First-principles data

indium zinc oxide (amorphous, 2 In per 1 Zn), O atom (bonded to 3 In and 1 Zn; 3.70 Å from the defect) at an O vacancy (charge 0; the missing O was bonded to 4 In; nearest metals In at 1.4 Å, In at 2.0 Å, In at 2.4 Å, In at 2.8 Å and Zn at 3.7 Å); r2SCAN meta-GGA (remark: such values missed their lab check; a learned potential made the glass); ¹⁷O quadrupolar coupling constant C_Q 1.14 MHz; electric field gradient asymmetry parameter 0.47
amorphous Ga-Zn oxide (Ga:Zn = 2:1), O atom (bonded to 2 Ga and 1 Zn; 2.90 Å from the defect) at interstitial H (charge +1; as a hydroxyl; nearest metals Ga at 2.3 Å, Ga at 2.4 Å, Ga at 2.6 Å, Ga at 3.3 Å and Ga at 3.3 Å); r2SCAN meta-GGA (remark: such values missed their lab check; a learned potential made the glass); ¹⁷O quadrupolar coupling constant C_Q 6.00 MHz; electric field gradient asymmetry parameter 0.50
indium gallium oxide (amorphous, 1 In per 1 Ga), O atom (bonded to 2 In and 1 Ga at 1.83 to 2.36 Å), defect-free quenched configuration #8; LAK on r2SCAN geometries (remark: such values missed their lab check; a learned potential made the glass); ¹⁷O quadrupolar coupling constant C_Q 5.16 MHz
indium gallium oxide (amorphous, 2 In per 1 Ga), O atom (bonded to 3 In and 1 Ga at 1.90 to 2.31 Å), defect-free quenched configuration #5; LAK on r2SCAN geometries (remark: such values missed their lab check; a learned potential made the glass); ¹⁷O quadrupolar coupling constant C_Q -2.30 MHz
gallium zinc oxide (amorphous, 1 Ga per 1 Zn), O atom (bonded to 2 Ga and 1 Zn at 1.81 to 1.95 Å) (the lower in coupling of 2 such), defect-free quenched configuration #4; r2SCAN with semicore states (remark: such values missed their lab check; a learned potential made the glass; the sign means little, as η is near 1); ¹⁷O quadrupolar coupling constant C_Q -4.48 MHz
indium zinc oxide (amorphous, 1 In per 2 Zn), O atom (bonded to 2 In and 1 Zn; to 2 In and 2 Zn without the defect; 2.74 Å from the defect) at an O vacancy with one H 2.6 Å away (charge -1; as H on metal; the missing O was bonded to 2 In and 1 Zn; the metals nearest to the vacant site are Zn at 1.7 Å, In at 1.7 Å, In at 1.9 Å, In at 3.2 Å and Zn at 3.7 Å); HSE06 on r2SCAN geometries (remark: such values missed their lab check; a learned potential made the glass; metals trap two of the electrons, and in HSE06 such forms are almost never as stable as charge +1); ¹⁷O quadrupolar coupling constant C_Q 4.92 MHz
gallium zinc oxide (amorphous, 1 Ga per 5 Zn), O atom (bonded to 2 Ga and 2 Zn at 1.89 to 2.12 Å), defect-free quenched configuration #3; r2SCAN with semicore states (remark: such values missed their lab check; a learned potential made the glass; the sign means little, as η is near 1); ¹⁷O quadrupolar coupling constant C_Q 2.18 MHz
indium gallium oxide (amorphous, 1 In per 5 Ga), O atom (bonded to 4 Ga; 2.93 Å from the defect) at interstitial H (charge -1; as H on metal; nearest metals Ga at 1.5 Å, In at 2.2 Å, Ga at 2.7 Å, Ga at 3.1 Å and Ga at 3.2 Å); r2SCAN meta-GGA (remark: such values missed their lab check; a learned potential made the glass; usually not the lowest form at this charge); ¹⁷O quadrupolar coupling constant C_Q -2.30 MHz; electric field gradient asymmetry parameter 0.55